Computed values

MACE-MPA-0 (machine-learned potential) run on K₃NbO₈ in I4̄2m, tetragonal, +3.6% biaxial strain in the (100) plane, other dimensions held finished: energy relative to the unstrained cell = 8.908 meV/atom, mean in-plane stress, positive in tension = 2.298 GPa
CHGNet 0.3.0 (machine-learned potential) run on LiMoP₂O₈ in P2₁/c, monoclinic, -1.5% uniaxial strain along [100] finished: energy relative to the unstrained cell = 0.669 meV/atom, uniaxial stress, positive in tension = -1.056 GPa
PBEsol run on Si6GeSn5 in Cm, +4.5% shear strain between [010] and [001] finished: energy relative to the unstrained cell = 3.864 meV/atom, shear stress = 0.991 GPa
LDA run on NbSeTe in P3m1, -2.4% biaxial strain in the (0001) plane (remark: doubtful: it includes the strain energy of another functional's geometry) finished: energy relative to the unstrained cell = 8.497 meV/atom
MACE-MPA-0 (machine-learned potential) run on ordered NiAs₀.₅Sb₀.₅ in P6̄m2, hexagonal, -1.5% uniaxial strain along [11-20] finished: energy relative to the unstrained cell = 1.385 meV/atom, uniaxial stress, positive in tension = -1.825 GPa
PET-OMat-S (machine-learned potential) run on YLuSi2O7 in C2/m, -0.5% biaxial strain in the (100) plane finished: energy relative to the unstrained cell = 0.431 meV/atom, mean in-plane stress, positive in tension = -1.057 GPa
GFN1-xTB (tight binding) run on ordered Ga₀.₂Al₀.₈P₀.₆As₀.₄ in Imm2, orthorhombic, +2% biaxial strain in the (001) plane finished: energy relative to the unstrained cell = 4.937 meV/atom, mean in-plane stress, positive in tension = 1.779 GPa
PET-OMat-S (machine-learned potential) run on CaCu5-type SrCu₅, +4.5% biaxial strain in the (0001) plane, other dimensions held finished: energy relative to the unstrained cell = 30.15 meV/atom, mean in-plane stress, positive in tension = 6.060 GPa